Calculated properties

| Compound | Space group | System | Method | Remark | Result |
|---|---|---|---|---|---|
| VNbO$_{4}$ | Cmm2, No. 35 | (010) face, 10.0 Å thick film | BEEF-vdW | - | work function Φ 5.1 eV |
| LiTaIrAl | F-43m | (110) surface, 15.1 Å film | DFT (r2SCAN) | - | average nearest-neighbor distance ⟨d$_{NN}$⟩ 2.602 Å; distance between the top and bottom atomic planes of the slab 15.52 Å; shortest interatomic distance 2.484 Å |
| ordered Mg$_{0.5}$Zn$_{0.5}$Ga$_{2}$O$_{4}$ | C2/m, No. 12 | $\mathrm{Cd_{Ga}}$ (4-fold site), 1 out of 8 | BEEF-vdW | doubtful: it includes the strain energy of another functional's geometry | energy of substitution 3.6 eV |
| Zr$_{2}$S$_{3}$ | P$\bar{3}$1c, No. 163 | $\mathrm{S_{i}}^{×}$, 40-atom supercell | hybrid DFT (HSE06) | - | density of states within about 0.4 eV of the Fermi energy 0.326 states/eV per atom |
| Mo6Ag | Fmmm | - | EAM (force field) | - | V/N 16 Å3/atom |
| FeSeO4 | Pmn21 | (100) surface, 11.9 Å film | DFT (r2SCAN) | not the ground state | calculated band-gap energy 0.8 eV |
| V4Mn3Mo | Im-3m | - | DFT (PBEsol) | - | density of states within about 0.4 eV of the Fermi energy 0.579 states/eV per atom; spin polarization ratio near the Fermi energy -6.00 %; maximum local spin moment 0.317 μ_B; energy relative to the composition-weighted average of VMo and VMn in their Pm$\bar{3}$m forms 48.30 meV atom⁻¹ |
| TiNb | Pm$\bar{3}$m, No. 221 | (110) face, 4.6 Å thick film | DFT (PBEsol) | - | work function Φ 4.5 eV |
| Cr$_{2}$ZrS$_{4}$ | C2/m, No. 12 | (001) face, 10.8 Å thick film | DFT-LDA | - | work function Φ 4.7 eV |
| Sr$_{4}$SbBr$_{5}$ | C2/m, No. 12 | (010) face, 4.6 Å thick film | HISS | - | IP 4.6 eV |
| ordered TaW$_{0.5}$Mo$_{2.5}$ | Fmmm, No. 69 | - | hybrid DFT (HSE06) | - | density of states within about 0.4 eV of the Fermi energy 0.380 states/eV per atom |
| Zr$_{3}$Pd$_{3}$Zn$_{2}$Al | Cm, No. 8 | $\mathrm{Cu_{Zn}}$, 1 out of 12 | hybrid DFT (HSE06) | - | density of states within about 0.4 eV of the Fermi energy 0.521 states/eV per atom |
| NaBaAgSnS4 | I-4 | - | DD-RSH-CAM | - | calculated largest energy gap near the Fermi level 2.933 eV; calculated occupied-unoccupied gap 2.933 eV |
| ScZr$_{4}$ | C2/m, No. 12 | $\mathrm{Sc_{Zr}}^{×}$, 30-atom cell, Sc-rich growth conditions | DFT (r2SCAN) | - | formation energy E$_{f}$ 0.0 eV |
| HfTi2O | Cmmm | (100) surface, 9.2 Å film | DFT (PBEsol) | - | surface energy σ 2.0 J m-2 |
| V2Ru | P-3m1 | - | DFT (r2SCAN) | - | length of lattice vector a 4.210 Å; lattice constant c 5.156 Å; density ρ 8.518 g/cm³; average nearest-neighbor distance ⟨d$_{NN}$⟩ 2.556 Å; shortest interatomic distance 2.547 Å |